MgTe (P6$_{3}$/mmc) | r2SCAN+rVV10 | valence-band separation E$_{v1}$ − E$_{v2}$: 0.00 eV
PdNiY$_{2}$ (P2$_{1}$/m) | r²SCAN | CIE 1976 lightness: 78 | CIE a*: -2 | b* value: 6 | CIELAB chroma C*: 6
Be$_{3}$ZnCsF$_{9}$ (P$\bar{6}$c2) | r²SCAN | magnitude of the Zn quadrupole coupling constant: 2.76 MHz | highest nuclear quadrupole resonance frequency of zinc: 0.828 MHz | V$_{zz}$(Be): 0.24 ×10²¹ V/m² | (V$_{xx}$ − V$_{yy}$)/V$_{zz}$ at the Be site: 0.60 | magnitude of the Be quadrupole coupling constant: 0.301 MHz | highest nuclear quadrupole resonance frequency of beryllium: 0.159 MHz
GaSbTe$_{3}$ (P2$_{1}$/m) | r2SCAN+rVV10 | hole density-of-states effective mass: 1.6 m_e | VB effective density of states at room temperature: 5e+19 cm⁻³ | valence-band separation E$_{v1}$ − E$_{v2}$: 0.11 eV
GaLiNa$_{2}$P$_{2}$ (Cmce) | r²SCAN | m*$_{h}$,∥c: 0.52 m_e | m$_{h}$* along a: 0.56 m_e | hole eff. mass (b direction): 3.0 m_e
ScTl$_{5}$Se$_{4}$ (C2/m) | r2SCAN+rVV10 | occupation n_6s per Tl atom: 1.7 | band center ε_6s − E$_{VBM}$ of occupied Tl states: -5.29 eV | occupation n_6p per Tl atom: 1.1 | occupation n_3d per Sc atom: 1.6 | occupation n_4p per Se atom: 4.6 | band center ε_4p − E$_{VBM}$ of occupied Se states: -2.51 eV
Pb$_{2}$PdSe$_{2}$O$_{6}$Cl$_{2}$ (P2$_{1}$/c) | r2SCAN+SOC | energy separation of the spin-split valence bands: 0.00 meV | valence-band spin-splitting constant: 0.00 eV Å | spin-splitting energy ΔE (CB): 0.00 meV | spin-splitting coefficient α for conduction electrons: 0.00 eV Å
RhW$_{3}$Ta$_{4}$ (Pmmm) | r²SCAN | C$_{abs}$/V of a small sphere in water (400–700 nm): 13 μm²/μm³ | C$_{abs}$/V of a small sphere in water (700–1350 nm): 3.4 μm²/μm³
Bi$_{2}$IrRhZr$_{2}$ (Pm) | r²SCAN | nearest-neighbour bond length d(Rh–Bi): 2.76 Å | nearest-neighbour bond length d(Zr–Ir): 2.77 Å | nearest-neighbour bond length d(Zr–Rh): 2.77 Å | nearest-neighbour bond length d(Ir–Bi): 2.78 Å
IrMnO$_{4}$ (Cmmm) | HSE06 | calculated VBM–CBM gap: 0.0 eV
Na4(AsO4)(OH) (Pnma) | HSE06 | calculated VBM–CBM gap: 5.5 eV
Ta3MoSe2S6 (Imm2) | r2SCAN+rVV10 | d(log moment)/d(log volume): 0.17 | B: 36.3 GPa